Calculations on the reaction Ga(CH3)2* + H* → GaCH3* + CH4(g) (elimination from an adsorbed fragment; the group's CH3 leaves with the other site's H) at the two atoms of one dimer (Ge-Ga(CH3)2 and Ge-H) on otherwise H-covered Ge(001)-2×1 (2.56 nm² cell) with rev-vdW-DF2//r2SCAN+rVV10 (remark: not checked against measurements) yield an activation energy barrier (E_a) of 1.61 eV and a reverse activation barrier measured from the adsorbed final state of 1.29 eV.